Hf1 S3 Se7 Zr4 in P3m1, #156, +1% uniaxial deformation along [112̄0] by rVV10 → energy relative to the unstrained cell 0.817 meV/atom, uniaxial stress, positive in tension 1.037 GPa
CsInS2 in I-4m2 by PET-OMAD-S (machine-learned potential) → elastic constant C44 20.35 GPa, Poisson's ratio (Hill average) 0.273, longitudinal speed of sound in a polycrystal 3.601 km/s, transverse speed of sound in a polycrystal 2.011 km/s, elastic Debye temperature 218.4 K
Ba1 P2 Pd2 in P4/mmm, #123, using the CaPd₂P₂ cell parameters by LDA → density of states within about 0.2 eV of the Fermi level 0.302 states/eV per atom
Au2 Mg1 Mn1 N2 Ni4 in I4/mmm, #139, ε_biax = -2% in the (100) plane by PBEsol (remark: not the ground state; without LO-TO splitting) → top optical phonon 686 cm-1